Simulation summary

Q: What does ωB97X-D3(BJ) give for the gas-phase reaction between Ta(CH₃)₃Cl₂ and atomic Br yielding Ta(CH₂)(CH₃)₂Cl₂ and HBr by abstraction?
A: The Hirshfeld charge on the Ta in the first product is 0.65 e, the Br-H distance (new bond in the second product) is 1.42 Å, the Br-H Mayer bond order (new bond in the second product) is 0.99 and the Hirshfeld charge on the Br in the second product is -0.10 e.